Simulation summary

PrPd2Si2 in I4/mmm, tetragonal, Li_Pd center, dopant: Li, 25% by PBEsol+SOC (remark: not the ground state; doubtful) → density of states within about 0.4 eV of the Fermi energy 1.583 states/eV per atom
BaAu3Si in P21/m, As substituting for Si, 1 in 6 by HSE06 → density of states within about 0.4 eV of the Fermi energy 0.315 states/eV per atom
GeSb3 in R-3m, rhombohedral by PBEsol → density of states within about 0.4 eV of the Fermi energy 0.395 states/eV per atom, elastic modulus C11 82.31 GPa, elastic modulus C12 49.81 GPa, elastic modulus C13 25.88 GPa, elastic modulus C33 44.18 GPa, elastic modulus C44 -10.22 GPa
CoGa2 in P21/m, monoclinic, Al_Ga center (11-fold site), 1 out of 24 by PBEsol → density of states within about 0.4 eV of the Fermi energy 0.411 states/eV per atom
Li3BaTa4O12 in Im-3 by r2SCAN (remark: doubtful: the average over energy may be far from the value at the Fermi level itself, and can even change the other way) → density of states within about 0.4 eV of the Fermi energy 0.139 states/eV per atom
Ca2MgCu4Si3 in C222, orthorhombic, Y_Ca center, 1 out of 6 by PBEsol → density of states within about 0.4 eV of the Fermi energy 0.418 states/eV per atom
Sr2Ag3AlSn4 in C222, orthorhombic by r2SCAN → density of states within about 0.4 eV of the Fermi energy 0.240 states/eV per atom
Ba2SrAg6 in P-31m, trigonal, neutral V_Ba center, supercell size: 27 atoms by r²SCAN+SOC → density of states within about 0.4 eV of the Fermi energy 0.353 states/eV per atom
Ti12AgIn3 in P4/mmm, tetragonal, Si_In center (site 2 of 2), 1 out of 6 by r²SCAN+SOC → density of states within about 0.4 eV of the Fermi energy 1.222 states/eV per atom
LaPdAs in P63/mmc, Sb substituting for As, 1 in 8 by r2SCAN (remark: doubtful: the average over energy may be far from the value at the Fermi level itself, and can even change the other way) → density of states within about 0.4 eV of the Fermi energy 0.398 states/eV per atom
Sc5Si3 in P63/mcm by optB88-vdW → density of states within about 0.4 eV of the Fermi energy 0.708 states/eV per atom
Ba2RuIrGa6 in Fm-3m, cubic, Ni_Ru center, 1 out of 4 by HISS → density of states within about 0.4 eV of the Fermi energy 0.241 states/eV per atom
V6RhPt in Pm-3, cubic, Pd_Rh center, 1 out of 4 by PBEsol → density of states within about 0.4 eV of the Fermi energy 1.160 states/eV per atom
Hf2Ta3Nb2C7 in R-3m, Si substituting for C (next to 3 Nb and 3 Ta), 4.76% Si by AM05 → density of states within about 0.4 eV of the Fermi energy 0.312 states/eV per atom
Zr2VAuN in P4/mmm, tetragonal by PBEsol → density of states within about 0.4 eV of the Fermi energy 0.746 states/eV per atom, isotropic shear modulus μ (Hill approximation) 81.75 GPa, modulus of elasticity (Hill average) 214.6 GPa, elastic modulus C11 325.9 GPa, elastic modulus C12 99.63 GPa, elastic modulus C13 120.9 GPa
Ni2AgTe3 in P-3m1, trigonal, I_Te center, 1 out of 18 by PBEsol → density of states within about 0.4 eV of the Fermi energy 0.352 states/eV per atom
NiSeS in P213 by r²SCAN+rVV10 → density of states within about 0.4 eV of the Fermi energy 0.688 states/eV per atom
β-magnesium silver antimonide by HISS → density of states within about 0.4 eV of the Fermi energy 0.092 states/eV per atom
Sr2Cu in Pnma, orthorhombic, Ca_Sr center (site 1 of 2), 1 out of 16 by PBEsol → density of states within about 0.4 eV of the Fermi energy 0.832 states/eV per atom
WTi2C2Si in P3m1, trigonal, Zr_Ti center (site 3 of 4), 1 out of 16 by r²SCAN+rVV10 (remark: doubtful: the cells may differ in a second way, such as a distortion that only some of them made, so their differences needn't come from the stated change) → density of states within about 0.4 eV of the Fermi energy 0.359 states/eV per atom
rock-salt indium phosphide in Fm-3m, cubic, Ge_P center, 1 out of 16 by r2SCAN → density of states within about 0.4 eV of the Fermi energy 0.441 states/eV per atom
Pd4NiCu3 in P4/mmm, tetragonal, neutral V_Cu center (site 3 of 3), supercell size: 32 atoms by r2SCAN → density of states within about 0.4 eV of the Fermi energy 0.702 states/eV per atom, spin polarization near the Fermi level -31.87 %, net spin magnetisation per cell 6.671 μ_B, highest spin magnetic moment among all atomic sites 1.224 μ_B
Ni3TeO6-type Mn2FeWO6, neutral Cu_i center, supercell size: 40 atoms by PBEsol → density of states within about 0.4 eV of the Fermi energy 0.409 states/eV per atom, spin polarization near the Fermi level -82.69 %, net spin magnetisation per cell 15 μ_B, highest spin magnetic moment among all atomic sites 3.878 μ_B
Ti2RuPt5 in Pbam, neutral Ti-on-Ru antisite, 32-atom cell by PBEsol → density of states within about 0.4 eV of the Fermi energy 0.565 states/eV per atom